DFT results

Task: estimate the B2GP-PLYP-D3(BJ)//ωB97X-D3(BJ) result for the gas-phase dissociative ionization e⁻ + BMe3(OH2) → BMe3⁺ + H2O + 2 e⁻ (remark: not checked against measurements).
Answer: thermodynamic threshold energy at 0 K 9.81 eV

Q: What does PBE0-D3(BJ)//ωB97X-D3(BJ) give for the gas-phase dissociative ionization e⁻ + SiH2(OEt)2 → SiH2(OEt)⁺ + OEt + 2 e⁻ (remark: not checked against measurements; a structure keeps a stray imaginary mode)?
A: The thermodynamic threshold energy at 0 K is 11.69 eV.

Q: What does ωB97M-V//ωB97X-D3(BJ) give for the gas-phase dissociative electron attachment e⁻ + AlMe2(NEtMe) → AlMe2 + NEtMe⁻ (remark: not checked against measurements)?
A: The thermodynamic threshold energy at 0 K is 3.55 eV.

Q: What does r2SCAN-D4//ωB97X-D3(BJ) give for the process TaCl3Br(g) + e⁻ → TaCl2Br(g) + Cl⁺(g) + 2e⁻ (remark: not checked against measurements; a ground state's spin is unsure)?
A: The thermodynamic threshold energy at 0 K is 17.58 eV.

Task: estimate the B2GP-PLYP-D3(BJ)//ωB97X-D3(BJ) result for the gas-phase dissociative ionization e⁻ + GeCl3(OH) → GeCl2(OH) + Cl⁺ + 2 e⁻ (remark: not checked against measurements).
Answer: thermodynamic threshold energy at 0 K 16.74 eV

Task: estimate the ωB97M-V//ωB97X-D3(BJ) result for S-atom loss on electron ionization of gaseous PbS2 (products: PbS⁺ + S + 2 e⁻) (remark: not checked against measurements).
Answer: thermodynamic threshold energy at 0 K 10.52 eV

Task: estimate the ωB97M-V//ωB97X-D3(BJ) result for electron-impact polar dissociation of PdCl gas to Cl⁻ + Pd⁺ (remark: not checked against measurements).
Answer: thermodynamic threshold energy at 0 K 7.50 eV

Task: estimate the ωB97M-V//ωB97X-D3(BJ) result for the gas-phase dissociative ionization e⁻ + NMe2 → NMe + CH3⁺ + 2 e⁻ (parent molecule: dimethylaminyl radical) (remark: not checked against measurements).
Answer: thermodynamic threshold energy at 0 K 12.82 eV

Q: What does r2SCAN-D4//ωB97X-D3(BJ) give for the gas-phase ion-pair formation e⁻ + GeMe(OMe)3 → Ge(OMe)3⁺ + CH3⁻ + e⁻ (remark: not checked against measurements)?
A: The thermodynamic threshold energy at 0 K is 10.42 eV.

Task: estimate the B2GP-PLYP-D3(BJ)//ωB97X-D3(BJ) result for the gas-phase dissociative ionization e⁻ + Ge(OH)(dmap) → Ge(dmap)⁺ + OH + 2 e⁻ (dmap: 1-dimethylamino-2-propoxo) (remark: not checked against measurements).
Answer: thermodynamic threshold energy at 0 K 9.55 eV

Q: What does B2GP-PLYP-D3(BJ)//ωB97X-D3(BJ) give for the gas-phase reaction e + Si(CF3) → Si⁺ + CF3 + 2e (remark: not checked against measurements)?
A: The thermodynamic threshold energy at 0 K is 10.75 eV.

Task: estimate the B2GP-PLYP-D3(BJ)//ωB97X-D3(BJ) result for the gas-phase dissociative electron attachment e⁻ + BMe2(NHtBu) → BMe2⁻ + NHtBu (remark: not checked against measurements).
Answer: thermodynamic threshold energy at 0 K 5.51 eV

Q: What does ωB97M-V//ωB97X-D3(BJ) give for the gas-phase dissociative electron attachment e⁻ + CoF → Co⁻ + F (remark: not checked against measurements; a ground state's spin is unsure; spin-contaminated)?
A: The thermodynamic threshold energy at 0 K is 3.87 eV.

Q: What does PBE0-D3(BJ)//ωB97X-D3(BJ) give for the gas-phase ion-pair formation e⁻ + SiHMeCl → SiHMe⁺ + Cl⁻ + e⁻ (remark: not checked against measurements)?
A: The thermodynamic threshold energy at 0 K is 8.58 eV.

Task: estimate the PBE0-D3(BJ)//ωB97X-D3(BJ) result for the gas-phase dissociative ionization e⁻ + Rh(C5Me5)(cod) → Rh(C5Me5) + cod⁺ + 2 e⁻ (cod: 1,5-cyclooctadiene) (remark: not checked against measurements; the double hybrid and the other functionals disagree).
Answer: thermodynamic threshold energy at 0 K 12.17 eV

Q: What does ωB97M-V//ωB97X-D3(BJ) give for the gas-phase dissociative ionization e⁻ + Fe(CO)4(NCMe) → Fe(CO)4⁺ + MeCN + 2 e⁻ (NCMe: acetonitrile) (remark: not checked against measurements; far from the other functionals; the double hybrid and the other functionals disagree; a ground state's spin is unsure)?
A: The thermodynamic threshold energy at 0 K is 7.81 eV.